DFT results

PW6B95-D3(BJ)//ωB97X-D3(BJ) run on intermediate of the gas-phase reaction Ru(cyclo[CHCHCHCHN])(EtCp) + Si(NH2)4 → Ru(EtCp)(NH2) + Si(NH2)3(cyclo[NCHCHCHCH]), singlet, whose only reacting bonds are the old Si-N and the new Ru-N; second reactant: a molecular model of an amino group; surface modeled: silicon nitride (remark: not checked against measurements) finished: enthalpy at 298 K with respect to the infinitely separated reactants = 74.7 kJ mol⁻¹
PW6B95-D3(BJ)//ωB97X-D3(BJ) run on intermediate of the gas-phase reaction Zr(N(CH3)2)4 + cyclo[OSiH2OSiH2] → Zr(OSiH2OSiH2N(CH3)2)(N(CH3)2)3, singlet, with both the old and the new bonds; second reactant: a molecular model of a siloxane ring of two Si; surface modeled: silica (remark: not checked against measurements) finished: enthalpy at 298 K with respect to the infinitely separated reactants = -133.8 kJ mol⁻¹
PBE0-D3(BJ)//ωB97X-D3(BJ) run on reactant complex of the gas-phase abstraction Ru(C2H5)Cp(CO)2 + NH2 → Ru(C2H4)Cp(CO)2 + NH3, doublet (remark: not checked against measurements) finished: enthalpy at 298 K with respect to the infinitely separated reactants = -10.1 kJ mol⁻¹
ωB97M-V//ωB97X-D3(BJ) run on an intermediate of the gas-phase oxidative addition Rh(acac) + H2 → RhH2(acac), triplet, with both the old and the new bonds; acac: acetylacetonate (remark: not checked against measurements; a ground state's spin is unsure) finished: enthalpy at 298 K with respect to the infinitely separated reactants = -73.0 kJ mol⁻¹
ωB97M-V//ωB97X-D3(BJ) run on product complex of the gas-phase reaction Hf(N(CH3)2)3Cp + HOSiH2OSiH2OH → Hf(OSiH2OSiH2OH)(N(CH3)2)2Cp + HN(CH3)2, singlet; second reactant: a molecular model of a pair of neighbouring silanols; surface modeled: silica (remark: not checked against measurements) finished: enthalpy at 298 K with respect to the infinitely separated reactants = -183.5 kJ mol⁻¹
r2SCAN-D4//ωB97X-D3(BJ) run on an intermediate of the gas-phase silylation IrCl3 + SiH4 → Ir(SiH3)Cl2 + HCl, triplet, whose only reacting bonds are the old Ir-Cl and the new Ir-Si (remark: not checked against measurements; strong spin-orbit coupling is left out) finished: enthalpy at 298 K with respect to the infinitely separated reactants = -112.4 kJ mol⁻¹
ωB97M-V//ωB97X-D3(BJ) run on product complex (PC) of WF₆(g) + Si(NH₂)₃(g) → WF₅(g) + SiF(NH₂)₃(g), doublet; second reactant: a molecular model of a K centre, which is a threefold Si with an unpaired electron; surface modeled: silicon nitride (remark: not checked against measurements; strong spin-orbit coupling is left out) finished: enthalpy at 298 K with respect to the infinitely separated reactants = -353.4 kJ mol⁻¹
ωB97M-V//ωB97X-D3(BJ) run on reactant complex of the gas-phase abstraction WH2Cp2 + Cl → WHCp2 + HCl, doublet (remark: not checked against measurements; strong spin-orbit coupling is left out) finished: enthalpy at 298 K with respect to the infinitely separated reactants = -159.1 kJ mol⁻¹
ωB97M-V//ωB97X-D3(BJ) run on reactant complex of the gas-phase abstraction Ir(MeCp)(chd) + H → Ir(cyclo[C(CH2)CHCHCHCH])(chd) + H2, doublet; chd: 1,3-cyclohexadiene (remark: not checked against measurements) finished: enthalpy at 298 K with respect to the infinitely separated reactants = 3.7 kJ mol⁻¹
PBE0-D3(BJ)//ωB97X-D3(BJ) run on complex of BHBr₂ with Al(CH₃)₂Br formed when BBr₃ and AlH(CH₃)₂ exchange ligands in the gas phase, singlet (remark: not checked against measurements) finished: enthalpy at 298 K with respect to the infinitely separated reactants = -168.8 kJ mol⁻¹
r2SCAN-D4//ωB97X-D3(BJ) run on reactant-side complex (gas-phase ligand exchange, RhCl₃ + BH₃ → RhHCl₂ + BH₂Cl), singlet (remark: not checked against measurements; a ground state's spin is unsure) finished: enthalpy at 298 K with respect to the infinitely separated reactants = -119.9 kJ mol⁻¹
ωB97M-V//ωB97X-D3(BJ) run on an intermediate of the gas-phase oxidative addition Ir(acac)(CO) + CH4 → IrH(acac)(CH3)(CO), singlet, with both the old and the new bonds; acac: acetylacetonate (remark: not checked against measurements) finished: enthalpy at 298 K with respect to the infinitely separated reactants = -82.4 kJ mol⁻¹
r2SCAN-D4//ωB97X-D3(BJ) run on the reactant complex of the gas-phase oxidative addition CuCl + SiH2Cl2 → CuH(SiHCl2)Cl, singlet (remark: not checked against measurements) finished: enthalpy at 298 K with respect to the infinitely separated reactants = -107.9 kJ mol⁻¹
ωB97M-V//ωB97X-D3(BJ) run on reactant complex of the gas-phase abstraction Ir(EtCp)(chd) + OH → Ir(cyclo[C(CH2CH2)CHCHCHCH])(chd) + H2O, doublet; chd: 1,3-cyclohexadiene (remark: not checked against measurements) finished: enthalpy at 298 K with respect to the infinitely separated reactants = -62.5 kJ mol⁻¹
PBE0-D3(BJ)//ωB97X-D3(BJ) run on reactant-side complex (gas-phase ligand exchange, Si(OCH₃)₄ + Al(CH₃)₃ → Si(CH₃)(OCH₃)₃ + Al(CH₃O)(CH₃)₂), singlet (remark: not checked against measurements) finished: enthalpy at 298 K with respect to the infinitely separated reactants = -73.7 kJ mol⁻¹
PW6B95-D3(BJ)//ωB97X-D3(BJ) run on reactant-side complex (gas-phase ligand exchange, WOF₄ + AlCl₃ → WOClF₃ + AlCl₂F), singlet (remark: not checked against measurements) finished: enthalpy at 298 K with respect to the infinitely separated reactants = -75.2 kJ mol⁻¹
r2SCAN-D4//ωB97X-D3(BJ) run on intermediate minimum on the potential energy surface for the gas-phase oxidative addition CuI + H₂ → CuH₂I, singlet, with both the old and the new bonds (remark: not checked against measurements) finished: enthalpy at 298 K with respect to the infinitely separated reactants = -74.8 kJ mol⁻¹
r2SCAN-D4//ωB97X-D3(BJ) run on entrance-channel complex of the gas-phase Zn(C₂H₅)₂ + H → Zn(CH₃CH)(C₂H₅) + H₂ abstraction, doublet (remark: not checked against measurements) finished: enthalpy at 298 K with respect to the infinitely separated reactants = -89.2 kJ mol⁻¹
PW6B95-D3(BJ)//ωB97X-D3(BJ) run on complex of MoHF₄ with BH₂F formed when MoF₅ and BH₃ exchange ligands in the gas phase, doublet (remark: not checked against measurements) finished: enthalpy at 298 K with respect to the infinitely separated reactants = -92.2 kJ mol⁻¹
ωB97M-V//ωB97X-D3(BJ) run on the product complex of the gas-phase ligand exchange WCl6 + Al(CH3)3 → W(CH3)Cl5 + Al(CH3)2Cl, singlet (remark: not checked against measurements) finished: enthalpy at 298 K with respect to the infinitely separated reactants = -119.7 kJ mol⁻¹
PW6B95-D3(BJ)//ωB97X-D3(BJ) run on precursor complex for gas-phase formation of W(OH)₂Cl₄ by addition of WOCl₄ and H₂O, singlet (remark: not checked against measurements) finished: enthalpy at 298 K with respect to the infinitely separated reactants = -57.9 kJ mol⁻¹
ωB97M-V//ωB97X-D3(BJ) run on HfF₄···N₂H₄ precursor complex on the gas-phase protolysis pathway to Hf(NH₂NH)F₃ + HF, singlet (remark: not checked against measurements) finished: enthalpy at 298 K with respect to the infinitely separated reactants = -106.5 kJ mol⁻¹
PBE0-D3(BJ)//ωB97X-D3(BJ) run on reactant complex of the gas-phase protolysis Co(tmeda)Cl2 + N2H4 → Co(NH2NH)(tmeda)Cl + HCl, quartet; tmeda: tetramethylethylenediamine (remark: not checked against measurements) finished: enthalpy at 298 K with respect to the infinitely separated reactants = -67.4 kJ mol⁻¹
PBE0-D3(BJ)//ωB97X-D3(BJ) run on the product complex of the gas-phase ligand exchange Mo(CH2CHCH2)Cp(CO)2 + SiH2Cl2 → MoCpCl(CO)2 + SiH2ClCH2CHCH2, singlet (remark: not checked against measurements) finished: enthalpy at 298 K with respect to the infinitely separated reactants = 14.4 kJ mol⁻¹
ωB97M-V//ωB97X-D3(BJ) run on complex of NbBr₄I with AlBrI₂ formed when NbBr₅ and AlI₃ exchange ligands in the gas phase, singlet (remark: not checked against measurements) finished: enthalpy at 298 K with respect to the infinitely separated reactants = -89.1 kJ mol⁻¹
ωB97M-V//ωB97X-D3(BJ) run on reactant complex of the gas-phase abstraction Ir(EtCp)(cod) + OH → Ir(cyclo[C(CH2CH2)CHCHCHCH])(cod) + H2O, doublet; cod: 1,5-cyclooctadiene (remark: not checked against measurements) finished: enthalpy at 298 K with respect to the infinitely separated reactants = -54.9 kJ mol⁻¹
r2SCAN-D4//ωB97X-D3(BJ) run on product complex (PC) of MoOF₄(g) + Si(CH₃)(OSiH₃)₃(g) → MoO(CH₃)F₃(g) + SiF(OSiH₃)₃(g), singlet; second reactant: a molecular model of a methyl; surface modeled: a low-k organosilicate (remark: not checked against measurements) finished: enthalpy at 298 K with respect to the infinitely separated reactants = -52.7 kJ mol⁻¹
PW6B95-D3(BJ)//ωB97X-D3(BJ) run on complex of BH(CH₃)₂ with BH₂CH₃ formed when B(CH₃)₃ and BH₃ exchange ligands in the gas phase, singlet (remark: not checked against measurements) finished: enthalpy at 298 K with respect to the infinitely separated reactants = -132.7 kJ mol⁻¹
ωB97M-V//ωB97X-D3(BJ) run on reactant complex of the gas-phase reaction Ru(EtCp)2 + Si(OH)(NH2)3 → Ru(OSi(NH2)3)(EtCp) + EtCpH, singlet; second reactant: a molecular model of a silanol on nitride; surface modeled: silicon nitride; EtCpH: 1-ethylcyclopentadiene (remark: not checked against measurements) finished: enthalpy at 298 K with respect to the infinitely separated reactants = -34.6 kJ mol⁻¹
PW6B95-D3(BJ)//ωB97X-D3(BJ) run on entrance-channel complex of the gas-phase MoO₂Br₂ + Si(OSiH₃)₃ → MoOBr₂ + Si(O)(OSiH₃)₃ reaction, doublet; second reactant: a molecular model of an E′ centre, which is a threefold Si with an unpaired electron; surface modeled: silica (remark: not checked against measurements) finished: enthalpy at 298 K with respect to the infinitely separated reactants = -39.8 kJ mol⁻¹
PBE0-D3(BJ)//ωB97X-D3(BJ) run on complex of Al(CH₃)₂I with Al(CH₃)I₂ formed when Al(CH₃)₃ and AlI₃ exchange ligands in the gas phase, singlet (remark: not checked against measurements) finished: enthalpy at 298 K with respect to the infinitely separated reactants = -149.0 kJ mol⁻¹
ωB97M-V//ωB97X-D3(BJ) run on the reactant complex of the gas-phase protolysis AlF3 + HN(CH3)2 → Al(N(CH3)2)F2 + HF, singlet (remark: not checked against measurements) finished: enthalpy at 298 K with respect to the infinitely separated reactants = -187.9 kJ mol⁻¹